Simulation summary

P21/c monoclinic phase of HfO2 with Er dopants at 6.25% of cation sites and charge-neutralizing O vacancies at 1.56% of sites, in-plane cell vectors of the polar phase's (111) plane scaled by 0% biaxial strain, own orientation of lowest energy, one special quasi-random Hf30Er2O63 cell | r2SCAN+rVV10 (remark: the monoclinic phase is strongly distorted) | V/N_cation: 35.15 Å^3 | average in-plane stress (positive = tensile, negative = compressive): 3.3 GPa
polar orthorhombic (Pca21) Hf0.5Zr0.5O2 with Y on 6.25% of the cation sites and compensating vacancies on 1.56% of the O sites, (001) film at -3% biaxial strain, one quasi-random Hf15Zr15Y2O63 cell, lowest unconstrained path found for polarization reversal in 32 formula units | r2SCAN+rVV10 | V‡ per cation site: 32.61 Å^3 | theoretical bandgap (at the transition state): 4.00 eV
Zn/Hf co-substituted wurtzite GaN with cation-site fractions of 4.17% Zn and 4.17% Hf, 0 GPa, Ga44Zn2Hf2N48 quasirandom supercell, single configuration | r2SCAN+rVV10 | V/N_cation: 22.95 Å^3 | lattice parameter ratio c/a: 1.623 | mean wurtzite u value: 0.3775
wurtzite Al0.67Sc0.33N with germanium substituted on 12.5% of cation sites and a compensating cation-vacancy concentration of 4.17% of cation sites, 0 GPa, Al24Sc16Ge6N48 quasirandom supercell, single configuration | r2SCAN+rVV10 | V/N_cation: 23.25 Å^3 | lattice parameter ratio c/a: 1.534 | mean wurtzite u value: 0.3982
B-doped layered hexagonal Al0.75Sc0.25N (8.33% of cation sites, layers held flat), on a wurtzite-phase (0001) template at +3% epitaxial strain, single quasirandom Al32Sc12B4N48 supercell | r2SCAN+rVV10 | V/N_cation: 20.79 Å^3 | lattice parameter ratio c/a: 1.334 | average in-plane stress (positive = tensile, negative = compressive): -0.3 GPa
cubic rocksalt (B1) ZnO with 25% beryllium substitution on the cation sublattice, 0 GPa, Zn36Be12O48 quasirandom supercell, single configuration | r2SCAN+rVV10 | V/N_cation: 18.82 Å^3
antipolar orthorhombic HfO2 (Pbca) with 12.5% of the cations replaced by La and 6.25% of the anions by F, 0 GPa, Hf28La4O60F4 quasirandom supercell, single configuration | r2SCAN+rVV10 | V/N_cation: 34.65 Å^3
w-Al0.67Sc0.33N with Mg at 12.5% of the metal sites and charge-balancing vacancies at 4.17% of the N sites, 0 GPa, Al26Sc16Mg6N46 quasirandom supercell, single configuration | r2SCAN+rVV10 | V/N_cation: 23.53 Å^3 | lattice parameter ratio c/a: 1.468 | mean wurtzite u value: 0.4133
Hf0.5Zr0.5O2:(Ga,Ta) in the polar Pca2₁ phase, on 12.5% and 12.5% of cation sites respectively, stress-free, single Hf12Zr12Ga4Ta4O64 special quasirandom structure, collective polarization reversal through the nonpolar tetragonal intermediate | r2SCAN+rVV10 (remark: the tetragonal structure is distorted) | V‡ per cation site: 33.26 Å^3 | theoretical bandgap (at the transition state): 4.18 eV
polar orthorhombic (Pca21) Hf0.5Zr0.5O2, clamped to the polar phase's (111) plane at +3% biaxial strain, in its own lowest orientation, one quasi-random Hf16Zr16O64 cell | r2SCAN+rVV10 | V/N_cation: 34.67 Å^3 | average in-plane stress (positive = tensile, negative = compressive): 9.0 GPa
Nb- and N-doped o-ZrO2 (Pca2₁), Nb on 12.5% of cation sites and N on 6.25% of anion sites, cell relaxed to zero stress, single Zr28Nb4O60N4 SQS, all units switched together through Pbcm, oxygen penetrating the cation planes | r2SCAN+rVV10 | V‡ per cation site: 32.99 Å^3 | theoretical bandgap (at the transition state): 3.07 eV
Hf0.5Zr0.5O2 + 6.25 at.% Sn (cation basis), orthorhombic Pbca, antipolar, 0 GPa, Hf15Zr15Sn2O64 quasirandom supercell, single configuration | r2SCAN+rVV10 | V/N_cation: 33.22 Å^3
Ti-doped zinc-blende Al0.75Sc0.25N (12.5% of cation sites) with 4.17% compensating cation vacancies, 0 GPa, Al28Sc12Ti6N48 quasirandom supercell, single configuration | r2SCAN+rVV10 | V/N_cation: 23.30 Å^3
Al-doped orthorhombic Pbcn HfO2 with 6.25% of cation sites doped and charge-compensating O vacancies on 1.56% of O sites, in-plane cell vectors of the polar phase's (111) plane scaled by +1% biaxial strain, own orientation of lowest energy, one special quasi-random Hf30Al2O63 cell | r2SCAN+rVV10 | V/N_cation: 34.88 Å^3 | average in-plane stress (positive = tensile, negative = compressive): 0.6 GPa
AlN (wurtzite), Sc content 33.3% of cation sites, film orientation (0001), +3% biaxial strain, Al32Sc16N48 simulation cell, one quasi-random structure | r2SCAN+rVV10 | V/N_cation: 23.32 Å^3 | lattice parameter ratio c/a: 1.420 | mean wurtzite u value: 0.4168 | average in-plane stress (positive = tensile, negative = compressive): 7.2 GPa
layered hexagonal (held flat) ZnO with Sr on 25% of the cation sites, stress-free, one quasi-random Zn36Sr12O48 cell | r2SCAN+rVV10 | V/N_cation: 26.29 Å^3 | lattice parameter ratio c/a: 1.333
HfO2 in the orthorhombic Pbcn structure with 37.5% Sn substitution on the cation sublattice, 0 GPa, Hf20Sn12O64 quasirandom supercell, single configuration | r2SCAN+rVV10 | V/N_cation: 36.04 Å^3
AlN (wurtzite), In content 4.17% of cation sites, fully relaxed, one Al46In2N48 SQS, uniform switching through the layered hexagonal (P6_3/mmc) structure | r2SCAN+rVV10 | V‡ per cation site: 19.93 Å^3 | (c/a)_TS: 1.293 | theoretical bandgap (at the transition state): 3.58 eV
rock-salt GaN co-doped with 25 at.% Mg and 25 at.% Zr (cation basis), 0 GPa, Ga24Mg12Zr12N48 quasirandom supercell, single configuration | r2SCAN+rVV10 | V/N_cation: 20.80 Å^3
Zn/Hf co-substituted wurtzite AlN with cation-site fractions of 16.7% Zn and 16.7% Hf, 0 GPa, Al32Zn8Hf8N48 quasirandom supercell, single configuration | r2SCAN+rVV10 | V/N_cation: 22.60 Å^3 | lattice parameter ratio c/a: 1.573 | mean wurtzite u value: 0.3868
wurtzite Zn0.67Mg0.33O with zirconium substituted on 4.17% of cation sites and a compensating cation-vacancy concentration of 4.17% of cation sites, 0 GPa, Zn28Mg16Zr2O48 quasirandom supercell, single configuration | r2SCAN+rVV10 | V/N_cation: 23.42 Å^3 | lattice parameter ratio c/a: 1.516 | mean wurtzite u value: 0.4096
AlN (wurtzite), In content 33.3% of cation sites, film orientation (0001), -1% biaxial strain, Al32In16N48 simulation cell, one quasi-random structure | r2SCAN+rVV10 | V/N_cation: 23.45 Å^3 | lattice parameter ratio c/a: 1.638 | mean wurtzite u value: 0.3767 | average in-plane stress (positive = tensile, negative = compressive): -4.1 GPa
Hf0.5Zr0.5O2:Gd (Pca2₁, 6.25% cation-site substitution, 1.56% of O sites vacant for charge balance), film orientation (111), -2% biaxial strain, Hf15Zr15Gd2O63 simulation cell, one quasi-random structure | r2SCAN+rVV10 | V/N_cation: 33.23 Å^3 | mean polar shift of the anions from ideal fluorite positions: 0.281 angstrom | average in-plane stress (positive = tensile, negative = compressive): -7.9 GPa
Hf0.5Zr0.5O2 + 6.25 at.% Ce (cation basis), orthorhombic Pbca, antipolar, in-plane cell vectors of the polar phase's (111) plane scaled by +1% biaxial strain, own orientation of lowest energy, one special quasi-random Hf15Zr15Ce2O64 cell | r2SCAN+rVV10 | V/N_cation: 34.20 Å^3 | average in-plane stress (positive = tensile, negative = compressive): 4.4 GPa